DFT results

When BPd₂ (space group Pnnm, #58) is calculated with HSE06, the density of electronic states g(E) within roughly 0.4 eV on either side of the Fermi level is 0.203 states/eV per atom.

When a neutral Au-on-Pt antisite in AuMg₄PdPt₂ (space group R-3m, #166) (supercell of 32 atoms) is calculated with HSE12s, the density of electronic states g(E) within roughly 0.4 eV on either side of the Fermi level is 0.267 states/eV per atom.